Simulation summary

Formula; Space group; Functional; Remark; Enthalpy of mixing ΔH_mix from the P4/mmm end members RuFe2Ni3 and RuFe2Co3 [meV per atom]
RuFe2Co2Ni; I4mm; PBEsol; doubtful: the cell and its end members may not have kept one structure; -14.42